Q: What does BEEF-vdW on rev-vdW-DF2 geometries give for an ordered monolayer of the silanetriol C2H8O3Si (O-H* + R-Si(OH)3 → O-Si(OH)2R* + H2O, R = ethyl) on α-cristobalite SiO2(101) with 4.9 single silanols per nm² (2.45 molecules per nm², 1 per cell) (remark: this kind of calculation missed its lab check; such changes were mostly too negative; the silanes aren't cross-linked)?
A: The vacuum level shift ΔE_vac on coating, excluding band bending is -0.01 eV.

Task: estimate the optB88-vdW on rev-vdW-DF2 geometries result for an ordered monolayer of the phosphonic acid C12H27O3P (R-PO(OH)2 → RPO3H* + ½ H2, R = dodecyl) on pristine Cu(111) (grafting density 3.64 molecules/nm², 1 per simulation cell) (remark: this kind of calculation missed its lab check; such changes were mostly too negative; noisy by about 0.05 eV).
Answer: work function change upon coating -0.94 eV

Q: What does rev-vdW-DF2 give for an ordered monolayer of the phosphonic acid C8H19O3P (R-PO(OH)2 → RPO3H* + ½ H2, R = octyl) on pristine Ta(110) (grafting density 4.35 molecules/nm², 1 per simulation cell) (remark: this kind of calculation missed its lab check; such changes were mostly too negative)?
A: The work function change upon coating is -2.48 eV.

Task: estimate the BEEF-vdW on rev-vdW-DF2 geometries result for an ordered monolayer of the amine C6H7N (R-NH2 → RNH2*, R = phenyl) on clean (101) facet of anatase-phase TiO2 (grafting density 5.17 molecules/nm², 2 per simulation cell) (remark: this kind of calculation missed its lab check; such changes were mostly too negative).
Answer: vacuum level shift ΔE_vac on coating, excluding band bending -2.34 eV

Task: estimate the rev-vdW-DF2 result for an ordered monolayer of the thiol C12H26S (R-SH → RS* + ½ H2, R = dodecyl) on pristine Ir(111) (grafting density 4.49 molecules/nm², 2 per simulation cell) (remark: this kind of calculation missed its lab check; such changes were mostly too negative).
Answer: work function change upon coating -2.12 eV

Q: What does BEEF-vdW on rev-vdW-DF2 geometries give for an ordered monolayer of the phosphonic acid C10H6F17O3P (R-PO(OH)2 → RPO3H* + H*, R = 1H,1H,2H,2H-perfluorodecyl, H* on a surface anion) on pristine (-111) facet of monoclinic-phase HfO2 (grafting density 2.29 molecules/nm², 1 per simulation cell) (remark: this kind of calculation missed its lab check; such changes were mostly too negative; protons moved, so the layer isn't quite the equation's product)?
A: The vacuum level shift ΔE_vac on coating, excluding band bending is 0.09 eV.

Task: estimate the rev-vdW-DF2 result for an ordered monolayer of the alcohol C8H18O (R-OH → RO* + ½ H2, R = octyl) on pristine W(110) (grafting density 3.54 molecules/nm², 1 per simulation cell) (remark: this kind of calculation missed its lab check; such changes were mostly too negative).
Answer: work function change upon coating -1.91 eV

Q: What does r2SCAN+rVV10 on rev-vdW-DF2 geometries give for an ordered monolayer of the aminosilane C16H21NSi (O-H* + R-SiMe2(NMe2) → O-SiMe2R* + HNMe2, R = biphenyl-4-yl) on (0001)-oriented α-Al2O3 with a hydroxylated surface (15.3 bridging OH sites/nm²) (grafting density 2.04 molecules/nm², 2 per simulation cell) (remark: this kind of calculation missed its lab check; such changes were mostly too negative)?
A: The vacuum level shift ΔE_vac on coating, excluding band bending is 0.52 eV.

Task: estimate the optB88-vdW on rev-vdW-DF2 geometries result for an ordered monolayer of the amine C10H6F17N (R-NH2 → RNH2*, R = 1H,1H,2H,2H-perfluorodecyl) on pristine Mo(110) (grafting density 2.38 molecules/nm², 1 per simulation cell) (remark: this kind of calculation missed its lab check; such changes were mostly too negative; noisy by about 0.05 eV).
Answer: work function change upon coating -1.08 eV

Q: What does optB88-vdW on rev-vdW-DF2 geometries give for an ordered monolayer of the phosphonic acid C6H7O3P (R-PO(OH)2 → RPO3* + H2, R = phenyl) on bare TiN(100) (4.48 molecules per nm², 2 per cell) (remark: this kind of calculation missed its lab check; such changes were mostly too negative; noisy by about 0.05 eV)?
A: The work function change upon coating is 0.49 eV.

Q: What does rev-vdW-DF2 give for an ordered monolayer of the alkyne C10H18 (R-C≡CH → RCC* + ½ H2, R = octyl) on pristine Co(0001) (grafting density 4.76 molecules/nm², 1 per simulation cell) (remark: this kind of calculation missed its lab check; such changes were mostly too negative)?
A: The work function change upon coating is -1.36 eV.

Q: What does BEEF-vdW on rev-vdW-DF2 geometries give for an ordered monolayer of the carboxylic acid C12H24O3 (R-COOH → RCOO* + ½ H2, R = 11-hydroxyundecyl) on pristine Ru(0001) (grafting density 3.97 molecules/nm², 1 per simulation cell) (remark: this kind of calculation missed its lab check; such changes were mostly too negative)?
A: The work function change upon coating is -2.49 eV.

Q: What does optB88-vdW on rev-vdW-DF2 geometries give for an ordered monolayer of the thiol C6H6S (R-SH → RS* + ½ H2, R = phenyl) on bare Ag(111) (3.47 molecules per nm², 1 per cell) (remark: this kind of calculation missed its lab check; without the metal adatoms that real thiolates bind; such changes were mostly too negative; noisy by about 0.05 eV)?
A: The work function change upon coating is -0.34 eV.

Task: estimate the r2SCAN+rVV10 on rev-vdW-DF2 geometries result for an ordered monolayer of the sulfonic acid C10H5F17O3S (R-SO3H → RSO3* + H*, R = 1H,1H,2H,2H-perfluorodecyl, H* on a surface anion) on bare monoclinic WO3(001) (1.84 molecules per nm², 1 per cell) (remark: this kind of calculation missed its lab check; such changes were mostly too negative; protons moved, so the layer isn't quite the equation's product).
Answer: vacuum level shift ΔE_vac on coating, excluding band bending -0.67 eV

Task: estimate the optB88-vdW on rev-vdW-DF2 geometries result for an ordered monolayer of the carboxylic acid C12H22O2 (R-COOH → RCOO* + H*, R = undec-10-enyl, H* on a surface anion) on bare Cu2O(111) (3.23 molecules per nm², 1 per cell) (remark: this kind of calculation missed its lab check; such changes were mostly too negative; a non-stoichiometric surface may be more stable; protons moved, so the layer isn't quite the equation's product; includes a rearrangement of the surface).
Answer: vacuum level shift ΔE_vac on coating, excluding band bending -1.11 eV